{"formula": "LaPbAlNbO6", "sg": "F-43m, No. 216", "case": "+2% (111) biaxial strain, out-of-plane dimension fixed", "xc": "r²SCAN", "density of states within about 0.2 eV of the Fermi level [states/eV per atom]": 0.527, "energy relative to the unstrained cell [meV/atom]": 11.03, "mean in-plane stress, positive in tension [GPa]": 6.998}
{"formula": "CuZnS2", "sg": "P3m1, No. 156", "case": "+1% isotropic strain within the (0001) plane", "xc": "GGA-PBE", "density of states within about 0.2 eV of the Fermi level [states/eV per atom]": 0.518, "mean Fermi velocity [10⁵ m/s]": 3.601, "energy relative to the unstrained cell [meV/atom]": 1.600, "mean in-plane stress, positive in tension [GPa]": 1.360}
{"formula": "AgHgI2", "sg": "P3m1, No. 156", "xc": "GGA-PBEsol", "density of states within about 0.2 eV of the Fermi level [states/eV per atom]": 0.935, "mean Fermi velocity [10⁵ m/s]": 2.126}
{"formula": "Pt3PdGeSi3", "sg": "Pm", "xc": "r²SCAN", "density of states within about 0.2 eV of the Fermi level [states/eV per atom]": 0.219}
{"formula": "NiCu7", "sg": "Fm-3m", "case": "+2% biaxial strain in the (001) plane", "xc": "GGA-PBEsol", "density of states within about 0.2 eV of the Fermi level [states/eV per atom]": 0.331, "energy relative to the unstrained cell [meV/atom]": 3.464, "mean in-plane stress, positive in tension [GPa]": 2.568}
{"formula": "HfTi2TaSi4", "sg": "Pmmm, No. 47", "case": "under 8 GPa", "xc": "LAK", "density of states within about 0.2 eV of the Fermi level [states/eV per atom]": 0.497}
{"formula": "TiMoTe4", "case": "sheet", "xc": "r2SCAN+rVV10", "density of states within about 0.2 eV of the Fermi level [states/eV per atom]": 0.602}
{"formula": "FeNiB2", "sg": "Pmn2_1, No. 31", "case": "uniaxially strained by +1.5% along [100]", "xc": "LDA", "remark": "doubtful", "density of states within about 0.2 eV of the Fermi level [states/eV per atom]": 0.305}
{"formula": "TaWMo2P4", "sg": "Cm, No. 8", "case": "+2% (100) biaxial strain, out-of-plane dimension fixed", "xc": "GGA-PBE", "density of states within about 0.2 eV of the Fermi level [states/eV per atom]": 0.546, "energy relative to the unstrained cell [meV/atom]": 18.43, "mean in-plane stress, positive in tension [GPa]": 9.552}
{"formula": "FeGe2SeTe2", "sg": "P3m1", "xc": "LDA", "remark": "not the ground state", "density of states within about 0.2 eV of the Fermi level [states/eV per atom]": 0.877, "spin polarisation near the Fermi level [%]": -39.46, "largest spin moment on one atom [μB]": 1.718}
{"formula": "TiAg", "sg": "Pm-3m, No. 221", "case": "at the lattice parameters of LuAg", "xc": "LDA", "density of states within about 0.2 eV of the Fermi level [states/eV per atom]": 1.424, "mean Fermi velocity [10⁵ m/s]": 2.260, "spin polarisation near the Fermi level [%]": 26.18, "largest spin moment on one atom [μB]": 0.902}
{"formula": "PtGa2", "sg": "I4/mcm, No. 140", "xc": "GGA-PBE", "density of states within about 0.2 eV of the Fermi level [states/eV per atom]": 0.392}